Computed values

formula; symmetry; functional; result
Zn3Co2Fe12O24; Imm2; r²SCAN+U shifted to the HSE06 gap; "computed absorption onset relative to the band gap 0.10 eV; direct-transition absorption onset at α = 10 × 10⁴ cm⁻¹ 2.16 eV; direct-transition absorption coefficient α(589 nm) 0.00 per μm; ideal solar cell efficiency η (thickness L = 0.5 μm, direct absorption) 19.4 %"
Y2GeCl2; R-3m; r²SCAN+rVV10 shifted to the HSE06 gap; "computed absorption onset relative to the band gap 0.54 eV; direct-transition absorption onset at α = 10 × 10⁴ cm⁻¹ 1.05 eV; direct-transition absorption coefficient α(589 nm) 38 per μm; ideal solar cell efficiency η (thickness L = 0.5 μm, direct absorption) 9.5 %"
monoclinic Ba2PtNpO6; C2/m; r²SCAN shifted to the HSE06 gap; "computed absorption onset relative to the band gap 0.50 eV; direct-transition absorption onset at α = 10 × 10⁴ cm⁻¹ 2.73 eV; direct-transition absorption coefficient α(589 nm) 0.00 per μm; ideal solar cell efficiency η (thickness L = 0.5 μm, direct absorption) 9.9 %"
monoclinic RbAuSe2S; C2/c; r²SCAN+rVV10 shifted to the HSE06 gap; "computed absorption onset relative to the band gap 0.21 eV; direct-transition absorption onset at α = 10 × 10⁴ cm⁻¹ 2.50 eV; direct-transition absorption coefficient α(589 nm) 0.00 per μm; ideal solar cell efficiency η (thickness L = 0.5 μm, direct absorption) 14.4 %"
Na3BaSr2Bi3; Amm2; r²SCAN+rVV10 shifted to the HSE06 gap; "computed absorption onset relative to the band gap 0.18 eV; direct-transition absorption onset at α = 10 × 10⁴ cm⁻¹ 1.82 eV; direct-transition absorption coefficient α(589 nm) 21 per μm; ideal solar cell efficiency η (thickness L = 0.5 μm, direct absorption) 25.6 %"
orthorhombic BaCeAgSe2S; Cmcm; r²SCAN+rVV10 shifted to the HSE06 gap; "computed absorption onset relative to the band gap 0.28 eV; direct-transition absorption onset at α = 10 × 10⁴ cm⁻¹ 4.21 eV; direct-transition absorption coefficient α(589 nm) 0.00 per μm; ideal solar cell efficiency η (thickness L = 0.5 μm, direct absorption) 5.2 %"
GdMgFe2O6; P1; r²SCAN+U shifted to the HSE06 gap; "computed absorption onset relative to the band gap 0.23 eV; direct-transition absorption onset at α = 10 × 10⁴ cm⁻¹ 1.72 eV; direct-transition absorption coefficient α(589 nm) 23 per μm; ideal solar cell efficiency η (thickness L = 0.5 μm, direct absorption) 27.0 %"
BaSrAuN; Cmcm; r²SCAN shifted to the HSE06 gap+SOC; "computed absorption onset relative to the band gap 0.14 eV; direct-transition absorption onset at α = 10 × 10⁴ cm⁻¹ 1.06 eV; direct-transition absorption coefficient α(589 nm) 45 per μm; ideal solar cell efficiency η (thickness L = 0.5 μm, direct absorption) 0.1 %"
Ac2TeSF2; P-3m1; r²SCAN shifted to the HSE06 gap; "computed absorption onset relative to the band gap 0.07 eV; direct-transition absorption onset at α = 10 × 10⁴ cm⁻¹ 3.65 eV; direct-transition absorption coefficient α(589 nm) 0.00 per μm; ideal solar cell efficiency η (thickness L = 0.5 μm, direct absorption) 13.0 %"
triclinic Pd(PO4)(OH); P-1; r²SCAN shifted to the HSE06 gap; "computed absorption onset relative to the band gap 0.22 eV; direct-transition absorption onset at α = 10 × 10⁴ cm⁻¹ 3.05 eV; direct-transition absorption coefficient α(589 nm) 0.00 per μm; ideal solar cell efficiency η (thickness L = 0.5 μm, direct absorption) 9.5 %"
Li2Ag(CO3)2; P-1; r²SCAN shifted to the HSE06 gap; "computed absorption onset relative to the band gap 0.11 eV; direct-transition absorption onset at α = 10 × 10⁴ cm⁻¹ 2.73 eV; direct-transition absorption coefficient α(589 nm) 0.00 per μm; ideal solar cell efficiency η (thickness L = 0.5 μm, direct absorption) 14.4 %"
KNiPdBr6; C2; r²SCAN+U+rVV10 shifted to the HSE06 gap; "computed absorption onset relative to the band gap 0.08 eV; direct-transition absorption onset at α = 10 × 10⁴ cm⁻¹ 2.45 eV; direct-transition absorption coefficient α(589 nm) 0.00 per μm; ideal solar cell efficiency η (thickness L = 0.5 μm, direct absorption) 20.8 %"
Pa2O4S; R-3m; r²SCAN shifted to the HSE06 gap; "computed absorption onset relative to the band gap 0.19 eV; direct-transition absorption onset at α = 10 × 10⁴ cm⁻¹ 2.60 eV; direct-transition absorption coefficient α(589 nm) 0.00 per μm; ideal solar cell efficiency η (thickness L = 0.5 μm, direct absorption) 10.4 %"
orthorhombic YVPt2Sn2; Pmn21; r²SCAN shifted to the HSE06 gap; "computed absorption onset relative to the band gap 0.44 eV; direct-transition absorption onset at α = 10 × 10⁴ cm⁻¹ 1.42 eV; direct-transition absorption coefficient α(589 nm) 57 per μm; ideal solar cell efficiency η (thickness L = 0.5 μm, direct absorption) 18.7 %"
orthorhombic TlBa2YO5; Cmc21; r²SCAN shifted to the HSE06 gap; "computed absorption onset relative to the band gap 0.20 eV; direct-transition absorption onset at α = 10 × 10⁴ cm⁻¹ 3.43 eV; direct-transition absorption coefficient α(589 nm) 0.00 per μm; ideal solar cell efficiency η (thickness L = 0.5 μm, direct absorption) 9.0 %"
orthorhombic TlOCl; Pmmn; r²SCAN+rVV10 shifted to the HSE06 gap; "computed absorption onset relative to the band gap 0.65 eV; direct-transition absorption onset at α = 10 × 10⁴ cm⁻¹ 2.95 eV; direct-transition absorption coefficient α(589 nm) 0.00 per μm; ideal solar cell efficiency η (thickness L = 0.5 μm, direct absorption) 9.6 %"
TlNpWO6; C2/m; r²SCAN shifted to the HSE06 gap; "computed absorption onset relative to the band gap 0.58 eV; direct-transition absorption onset at α = 10 × 10⁴ cm⁻¹ 3.19 eV; direct-transition absorption coefficient α(589 nm) 0.47 per μm; ideal solar cell efficiency η (thickness L = 0.5 μm, direct absorption) 12.4 %"
triclinic PtSeBr2; P-1; r²SCAN+rVV10 shifted to the HSE06 gap; "computed absorption onset relative to the band gap 0.07 eV; direct-transition absorption onset at α = 10 × 10⁴ cm⁻¹ 2.25 eV; ideal solar cell efficiency η (thickness L = 0.5 μm, direct absorption) 23.9 %"
orthorhombic Cs2Mg3SiAs4; C222; r²SCAN+rVV10 shifted to the HSE06 gap; "computed absorption onset relative to the band gap 0.31 eV; direct-transition absorption onset at α = 10 × 10⁴ cm⁻¹ 2.49 eV; direct-transition absorption coefficient α(589 nm) 1.1 per μm; ideal solar cell efficiency η (thickness L = 0.5 μm, direct absorption) 18.0 %"
triclinic C19H16F4O; P-1; r²SCAN+rVV10 shifted to the HSE06 gap; "computed absorption onset relative to the band gap 0.10 eV; direct-transition absorption onset at α = 10 × 10⁴ cm⁻¹ 3.57 eV; direct-transition absorption coefficient α(589 nm) 0.00 per μm; ideal solar cell efficiency η (thickness L = 0.5 μm, direct absorption) 1.0 %"
SnH2I2; C2/m; r²SCAN+rVV10 shifted to the HSE06 gap; "computed absorption onset relative to the band gap 0.54 eV; direct-transition absorption onset at α = 10 × 10⁴ cm⁻¹ 3.28 eV; direct-transition absorption coefficient α(589 nm) 0.00 per μm; ideal solar cell efficiency η (thickness L = 0.5 μm, direct absorption) 6.9 %"
ZnMoN2; P63/mmc; r²SCAN shifted to the HSE06 gap; "computed absorption onset relative to the band gap 1.39 eV; direct-transition absorption onset at α = 10 × 10⁴ cm⁻¹ 2.72 eV; direct-transition absorption coefficient α(589 nm) 0.00 per μm; ideal solar cell efficiency η (thickness L = 0.5 μm, direct absorption) 4.7 %"
Ti3O5; C2/m; r²SCAN+U shifted to the HSE06 gap; "computed absorption onset relative to the band gap 0.23 eV; direct-transition absorption onset at α = 10 × 10⁴ cm⁻¹ 1.98 eV; ideal solar cell efficiency η (thickness L = 0.5 μm, direct absorption) 26.4 %"
LiBiO3; Pccn; r²SCAN shifted to the HSE06 gap; "computed absorption onset relative to the band gap 0.36 eV; direct-transition absorption onset at α = 10 × 10⁴ cm⁻¹ 2.78 eV; direct-transition absorption coefficient α(589 nm) 2.2 per μm; ideal solar cell efficiency η (thickness L = 0.5 μm, direct absorption) 21.0 %"